According to LDA, MgCo2Pb in P4/mmm has a volume of 14.0 Å³ per atom.